H-terminated Si(110) (one H per top Si atom) with 1.6 HF per nm² adsorbed, removal of one surface atom as SiF2(g), 1.25 nm² cell / r2SCAN+rVV10 (remark: not checked against measurements; a rebuilt layer, which a real surface needn't reach; an upper bound) / removal energy (at the easiest site found, with any ligands taken from the surface) 1.65 eV
Cu(111) slab, initially bare, with Cl surface coverage of 18.2 atoms per square nanometre, removal of one surface atom as Cu(g), 0.66 nm² cell / r2SCAN+rVV10 (remark: not checked against measurements; a rebuilt layer, which a real surface needn't reach; an upper bound; r2SCAN+rVV10's magnetism here may be an artefact) / removal energy (at the easiest site found, with any ligands taken from the surface) 3.98 eV
Si0.5Ge0.5(100)-(2×1) with one H per dimer atom, after substituting F for 6.5 H per nm², removal of one surface atom as GeF4(g), 1.23 nm² cell / r2SCAN+rVV10 (remark: not checked against measurements; a rebuilt layer, which a real surface needn't reach; an upper bound; one random arrangement of the alloy) / removal energy (at the easiest site found, with any ligands taken from the surface) 5.95 eV